Simulation summary

When a surface Hf atom (bonded to 6 O, and to O of the adsorbate; 2.3 Å below the adsorbate-free surface's top heavy atom; one of 2 alike) beside intact adsorbed MeCHO on amorphous HfO₂ with a surface OH density of 6.7 nm⁻² (coverage 0.84 per nm²) is calculated with r2SCAN ΔSCF on r2SCAN+rVV10 geometries (remark: its lab check passed, but had no case like this; one small patch, and a learned potential made the glass; its calibration, in a metal, may not carry over; a bond of the surface opens; less sure for a transition metal in a compound), the core-level Hf 4f7/2 binding energy (from the vacuum level of the adsorbate-free surface, calibrated to one measured line) is 20.95 eV.
When a Hf atom (in C9H21HfO3; bonded to 3 O, and to 2 O of the surface) of the adsorbed product of the step O-H* + Hf(OiPr)4 → O-Hf(OiPr)3* + iPrOH on α-cristobalite SiO₂ (101) with silanol number αOH = 4.9 nm⁻² (single silanols) (coverage 0.61 per nm²) is calculated with HSE06 ΔSCF on r2SCAN+rVV10 geometries (remark: its lab check passed, but had no case like this; its calibration, in a metal, may not carry over; the product may have lower forms; less sure for a transition metal in a compound), the core-level Hf 4f7/2 binding energy (from the vacuum level of the adsorbate-free surface, calibrated to one measured line) is 21.96 eV.